Simulation summary

formula & space group & method & result \\
\hline
KAgAu2F8 & I-4, no. 82 & DFT-HSE06 & calculated minimum direct band gap 3.16 eV; calculated E_g^SOC 3.07 eV; calculated min. direct gap (incl. SOC) 3.16 eV \\
Ni2Ge(BO3)2 & R-3, no. 148 & r2SCAN+U+rVV10 shifted to the HSE06 gap & long-wavelength limit of the optical refractive index n_∞ 2.02; ion-clamped dielectric constant 4.09; refractive index at 589 nm 2.08; Δn(λ → ∞) 0.015; refractive-index anisotropy at 589 nm 0.021; Abbe coefficient 25 \\
K2Ca4Si8O21 & P-1, no. 2 & DFT-r2SCAN & electron band mass 0.50 m₀ \\
RaY2CoO5 & Immm & r2SCAN+U & electron mass parallel to the c-axis 0.59 m₀; electron m* (∥ a) 0.83 m₀; electron effective mass along [010] 1.1 m₀ \\
Cs4SmTb3Se8 & R-3m, no. 166 & r2SCAN+rVV10 & energy above the convex hull 3 meV per atom; mass density 5.74 g/cm3 \\
CrAsSe3 & Pnma, no. 62 & r2SCAN+rVV10 & V/N 22.5 Å^3/atom \\
Ni2Fe3Nb(PO4)6 & R3, no. 146 & r2SCAN+U & hole effective mass m_h* in the (001) plane 2.7 m₀; effective mass of holes in the c direction 45 m₀ \\
Ni2SbAs3 & Pm, no. 6 & DFT-HSE06 & calculated band gap 0.00 eV \\
MgNiRuP2 & I-4m2, no. 119 & DFT-r2SCAN & net magnetic moment μ 0.00 μB/atom \\
Ca3In2Ga & P-3m1, no. 164 & DFT-r2SCAN & Ca–Ga nearest-neighbor distance 3.24 angstrom; Ca–In nearest-neighbor distance 3.25 angstrom \\
Y2MgPt4Al3 & P-4m2, no. 115 & DFT-r2SCAN & ε″ (interband, 3 eV) 9.0; ε″ (interband, 5 eV) 7.6 \\
Zn(BH4)2 & I4122, no. 98 & DFT-r2SCAN & B–H nearest-neighbor distance 1.21 angstrom; Zn–H nearest-neighbor distance 1.85 angstrom \\
Ca2NiGe2 & C2/m & DFT-r2SCAN & V_zz at the Ni nucleus 2.38 ×10²¹ V/m²; EFG asymmetry parameter η at the Ni site 0.17; magnitude of e²qQ/h at the Ni site 9.32 MHz; highest NQR transition frequency for Ni 4.68 MHz \\
La2Pd4InSn & P-3m1, no. 164 & DFT-r2SCAN & reflectance at a wavelength of 450 nm 36 %; reflectance at a wavelength of 550 nm 31 %; reflectance at a wavelength of 633 nm 47 %; reflectance at a wavelength of 650 nm 53 % \\
FeH2P3O10 & P21/c, no. 14 & DFT-HSE06 & calculated minimum direct band gap 4.41 eV \\
KMo2(P2O7)2 & P-1 & r2SCAN+U & energy offset ΔE to the next same-spin valence band 0.27 eV \\